First-principles data

BaSrZnAl (space group R3m)
functional: DFT (LDA)
electronic density of states near the Fermi level (within about 0.2 eV): 1.139 states/eV per atom
mean Fermi velocity ⟨vF⟩: 2.278 10⁵ m/s

IrCo3 (11-20) surface (space group P-6m2, hexagonal), 5.2 Å thick
functional: DFT-PBEsol
electronic density of states near the Fermi level (within about 0.2 eV): 1.357 states/eV per atom
spin polarization around the Fermi energy: -47.99 %
largest atomic spin magnetic moment: 1.891 μ_B

WPt3 (10-10) surface (space group P6_3/mmc, hexagonal), 9.5 Å thick
functional: DFT-r2SCAN
electronic density of states near the Fermi level (within about 0.2 eV): 0.655 states/eV per atom

Ta2WMo6, (100) film, thickness ≈ 12 Å, indices referred to the ordered cell, Ti substituted for the outermost Mo
functional: DFT-HSE06
electronic density of states near the Fermi level (within about 0.2 eV): 0.527 states/eV per atom